wurtzite AlN (P6_3mc, hexagonal), N self-interstitial, charge +1, spin 1, about Cs symmetry, nucleus: Al with 4 N at 1.84 to 1.90 Å, 1.9 Å from the atom with the most spin by hybrid DFT (HSE06) (remark: the isotropic part lacks core polarization) -> principal ²⁷Al hyperfine coupling of smallest magnitude 18.6 MHz, intermediate-magnitude principal component of A(²⁷Al) 19.0 MHz, largest-magnitude principal value of the ²⁷Al hyperfine tensor 32.5 MHz
α-Al2O3, substitutional Ga impurity at the Al site, charge +1, spin 1/2, about C1 symmetry, nucleus: Al with 6 O at 1.84 to 1.96 Å, 1.93 Å from the atom with the most spin by hybrid DFT (HSE06) (remark: the isotropic part lacks core polarization) -> principal ²⁷Al hyperfine coupling of smallest magnitude -11.4 MHz, intermediate-magnitude principal component of A(²⁷Al) -13.9 MHz, largest-magnitude principal value of the ²⁷Al hyperfine tensor -14.0 MHz